crystal & theory & remark & result \\
\hline
GeO2, doped with 10^18 cm⁻³ Ga, grown at 700 °C with anion share 0.9 and 10^0 bar of hydrogen & VASP (PBEsol with hybrid band edges) & hydrogen from H2 or its compound with the anion, whichever gives it the lower chemical potential & acceptor energy level 0.178 eV \\
magnesium-doped c-GaN with a doping level of 10^15 cm⁻³, grown in 10^0 bar of hydrogen at 1000 °C (anion share 1) and post-annealed at 1000 °C & HSE (33% exact exchange) & hydrogen from H2 or its compound with the anion, whichever gives it the lower chemical potential & acceptor energy level 0.351 eV \\
Cu$_2$O grown in a hydrogen ambient (10^−2 bar, 600 °C, anion share 0.2) with Na at a doping level of 10^18 cm⁻³ and given a post-growth anneal at 400 °C & our DFT code (r²SCAN) & hydrogen from H2 or its compound with the anion, whichever gives it the lower chemical potential & acceptor energy level 0.145 eV; log10(compensating charge concentration [cm^-3]) 13.69 \\
ZnO, doped with 10^18 cm⁻³ Na, grown at 1000 °C with anion share 1 and 10^0 bar of hydrogen & VASP (PBEsol with hybrid band edges) & hydrogen from H2 or its compound with the anion, whichever gives it the lower chemical potential & acceptor energy level 0.579 eV \\